LAK on r2SCAN geometries run on reduced-density amorphous InGaZnO4 (ρ = 5.24 g cm⁻³), O atom (neighbours Zn at 1.86 Å (which has 4 O), Zn at 1.95 Å (4 O), In at 2.05 Å (5 O); 2.39 Å from the defect) at interstitial H (charge 0; as H on metal; nearest metals Zn at 1.8 Å, Ga at 3.1 Å, Zn at 3.2 Å, In at 3.2 Å and In at 3.3 Å) (remark: a learned potential made the glass; this form is never the stable one in HSE06) finished: A_iso(¹⁷O) = -61.0 MHz, ¹⁷O hyperfine coupling A_xx (smallest-magnitude principal value) = -34.0 MHz, principal ¹⁷O hyperfine coupling constant of intermediate magnitude = -35.0 MHz, principal ¹⁷O HFCC (largest in magnitude) = -113 MHz